According to r2SCAN+rVV10 on rev-vdW-DF2 geometries, an ordered monolayer of the phosphonic acid C18H39O3P (R-PO(OH)2 → RPO3* + H2, R = octadecyl) on clean Cu(100) (remark: not checked against measurements; a small difference, which magnifies errors) has a ΔE per added molecule (3.94 → 4.51 molecules/nm², ΔE < 0 favorable) of -1.1 eV and a ΔE per added molecule (4.51 → 5.26 molecules/nm², ΔE < 0 favorable) of 1.2 eV.
At the optB88-vdW on rev-vdW-DF2 geometries level, an ordered monolayer of the thiol C6H6S (R-SH → RS* + ½ H2, R = phenyl) on bare Ta(110) (remark: not checked against measurements; a small difference, which magnifies errors) shows a ΔE per added molecule (4.35 → 5.21 molecules/nm², ΔE < 0 favorable) of -2.1 eV.
According to RPBE//r2SCAN+rVV10, an inhibitor layer of aniline (bound by aniline → C6H6N* + ½ H2) on clean W(110) (1.48 nm² surface unit cell) (remark: r2SCAN+rVV10 missed its lab check on layers' densities and losses) has a reaction energy per added molecule from 0 to 0.7 per nm² of -0.77 eV and a reaction energy per added molecule from 0.7 to 1.3 per nm² of -0.90 eV.
At the rev-vdW-DF2//r2SCAN+rVV10 level, an inhibitor layer of (3-aminopropyl)triethoxysilane (bound by APTES + H* → SiC7H18NO2* + C2H6O) on methylated amorphous SiO2 (a model of SiOCH), with 2.8 Si-CH3 and 1.4 OH per nm² (1.45 nm² cell) (remark: r2SCAN+rVV10 missed its lab check on layers' densities and losses; another form might fill its gaps; one patch of a glass that a learned potential made; the slab may have a lower form; this layer may not form) shows a reaction energy per added molecule from 0 to 0.7 per nm² of -0.88 eV and a reaction energy per added molecule from 0.7 to 1.4 per nm² of 0.42 eV.
According to BEEF-vdW on rev-vdW-DF2 geometries, an ordered monolayer of the phosphonic acid C11H25O3P (R-PO(OH)2 → RPO3H* + H*, R = undecyl, H* on a surface anion) on clean monoclinic ZrO$_2$($\bar{1}$11) (remark: not checked against measurements; a small difference, which magnifies errors; at one density or more, a proton has passed between the heads, so the equation gives their average form; at one density or more, protons moved, so the layer isn't quite the equation's product) has a ΔE per added molecule (2.25 → 4.51 molecules/nm², ΔE < 0 favorable) of -1.4 eV.
According to r2SCAN+rVV10 on rev-vdW-DF2 geometries, an ordered monolayer of the thiol C18H38S (R-SH → RS* + H*, R = octadecyl, H* on a surface anion) on bare AlN(10-10) (remark: not checked against measurements; a small difference, which magnifies errors) has a ΔE per added molecule (2.59 → 3.24 molecules/nm², ΔE < 0 favorable) of -4.1 eV and a ΔE per added molecule (3.24 → 4.32 molecules/nm², ΔE < 0 favorable) of -4.7 eV.
According to optB88-vdW//r2SCAN+rVV10, an inhibitor layer of (dimethylamino)dimethyl(octyl)silane (bound by SiMe2(nOct)(NMe2) + H* → SiC10H23* + C2H7N) on amorphous Al2O3 with 7.2 OH per nm² (1.11 nm² cell) (remark: r2SCAN+rVV10 missed its lab check on layers' densities and losses; one patch of a glass that a learned potential made; the slab has a lower form) has a reaction energy per added molecule from 0 to 0.9 per nm² of -1.88 eV, a reaction energy per added molecule from 0.9 to 1.8 per nm² of -1.46 eV, a reaction energy per added molecule from 1.8 to 2.7 per nm² of -1.49 eV and a reaction energy per added molecule from 2.7 to 3.6 per nm² of -0.98 eV.
At the optB88-vdW on rev-vdW-DF2 geometries level, an ordered monolayer of the thiol C10H5F17S (R-SH → RS* + H*, R = 1H,1H,2H,2H-perfluorodecyl, H* on a surface anion) on bare wurtzite ZnO(10-10) (remark: not checked against measurements; a small difference, which magnifies errors) shows a ΔE per added molecule (1.99 → 2.39 molecules/nm², ΔE < 0 favorable) of -3.2 eV and a ΔE per added molecule (2.39 → 2.98 molecules/nm², ΔE < 0 favorable) of -3.0 eV.
At the rev-vdW-DF2 level, an ordered monolayer of the phosphonic acid C11H26NO3P (R-PO(OH)2 → RPO3H* + H*, R = 11-aminoundecyl, H* on a surface anion) on clean monoclinic HfO$_2$($\bar{1}$11) (remark: not checked against measurements; a small difference, which magnifies errors; at one density or more, a proton has passed between the heads, so the equation gives their average form; at one density or more, protons moved, so the layer isn't quite the equation's product) shows a ΔE per added molecule (2.29 → 4.58 molecules/nm², ΔE < 0 favorable) of -2.7 eV.
At the rev-vdW-DF2//r2SCAN+rVV10 level, an inhibitor layer of aniline (bound by aniline + OH* → C6H6N* + H2O) on Cu$_2$O(100) with 5.6 bridging OH per 100 Å² (model for the native oxide on copper) (1.43 nm² surface unit cell) (remark: r2SCAN+rVV10 missed its lab check on layers' densities and losses) shows a reaction energy per added molecule from 0 to 0.7 per nm² of -0.23 eV, a reaction energy per added molecule from 0.7 to 1.4 per nm² of -0.32 eV, a reaction energy per added molecule from 1.4 to 2.1 per nm² of -0.36 eV, a reaction energy per added molecule from 2.1 to 2.8 per nm² of -0.47 eV, a reaction energy per added molecule from 2.8 to 3.5 per nm² of -0.35 eV and a reaction energy per added molecule from 3.5 to 4.2 per nm² of -0.46 eV.
According to BEEF-vdW on rev-vdW-DF2 geometries, an ordered monolayer of the phosphonic acid C11H25O4P (R-PO(OH)2 → RPO3H* + ½ H2, R = 11-hydroxyundecyl) on bare Mo(110) (remark: not checked against measurements; a small difference, which magnifies errors) has a ΔE per added molecule (3.58 → 4.09 molecules/nm², ΔE < 0 favorable) of -3.1 eV and a ΔE per added molecule (4.09 → 4.77 molecules/nm², ΔE < 0 favorable) of -4.1 eV.
According to rev-vdW-DF2//r2SCAN+rVV10, an inhibitor layer of hexanethiol (bound by HexSH → C6H13S* + ½ H2) on bare Ru(0001) (1.57 nm² cell) (remark: r2SCAN+rVV10 missed its lab check on layers' densities and losses) has a reaction energy per added molecule from 3.8 to 4.4 per nm² of -2.41 eV, a reaction energy per added molecule from 4.4 to 5.1 per nm² of -1.83 eV, a reaction energy per added molecule from 5.1 to 5.7 per nm² of -1.86 eV and a reaction energy per added molecule from 5.7 to 6.3 per nm² of 0.31 eV.
According to rev-vdW-DF2, an ordered monolayer of the amine C6H7N (R-NH2 → RNH2*, R = phenyl) on bare anatase TiO2(101) (remark: not checked against measurements; a small difference, which magnifies errors) has a ΔE per added molecule (2.58 → 3.45 molecules/nm², ΔE < 0 favorable) of -1.2 eV and a ΔE per added molecule (3.45 → 5.17 molecules/nm², ΔE < 0 favorable) of -0.3 eV.
At the r2SCAN+rVV10 level, an inhibitor layer of butanethiol (bound by BuSH → C4H9S* + ½ H2) on bare TiN(100) (1.78 nm² cell) (remark: this method missed its lab check on layers' densities and losses; its electronic state is in doubt) shows a reaction energy per added molecule from 3.9 to 4.5 per nm² of -1.50 eV, a reaction energy per added molecule from 4.5 to 5 per nm² of -1.35 eV, a reaction energy per added molecule from 5 to 5.6 per nm² of -0.97 eV and a reaction energy per added molecule from 5.6 to 6.2 per nm² of -0.10 eV.
At the optB88-vdW//r2SCAN+rVV10 level, an inhibitor layer of pivalic acid (bound by tBuCOOH + NH2* → C5H9O2* + NH3) on non-crystalline Si$_3$N$_4$ with 4.3 surface NH$_2$ and 4.3 surface NH per square nanometer (1.16 nm² surface unit cell) (remark: r2SCAN+rVV10 missed its lab check on layers' densities and losses; one patch of a glass that a learned potential made; the slab has a lower form) shows a reaction energy per added molecule from 0 to 0.9 per nm² of -0.97 eV, a reaction energy per added molecule from 0.9 to 1.7 per nm² of -0.85 eV, a reaction energy per added molecule from 1.7 to 2.6 per nm² of -0.76 eV, a reaction energy per added molecule from 2.6 to 3.4 per nm² of -0.46 eV and a reaction energy per added molecule from 3.4 to 4.3 per nm² of 2.41 eV.
At the optB88-vdW on rev-vdW-DF2 geometries level, an ordered monolayer of the phosphonic acid C4H11O3P (R-PO(OH)2 → RPO3H* + H*, R = butyl, H* on a surface anion) on clean monoclinic WO$_3$(001) (remark: not checked against measurements; a small difference, which magnifies errors; at one density or more, protons moved, so the layer isn't quite the equation's product) shows a ΔE per added molecule (1.84 → 3.69 molecules/nm², ΔE < 0 favorable) of -2.3 eV.
At the rev-vdW-DF2//r2SCAN+rVV10 level, an inhibitor layer of butanethiol (bound by BuSH → C4H9S* + H*) on bare C54-TiSi2(001) (1.57 nm² cell) (remark: r2SCAN+rVV10 missed its lab check on layers' densities and losses; the slab has a lower form) shows a reaction energy per added molecule from 3.8 to 4.5 per nm² of -1.39 eV, a reaction energy per added molecule from 4.5 to 5.1 per nm² of -1.34 eV and a reaction energy per added molecule from 5.1 to 5.7 per nm² of -0.39 eV.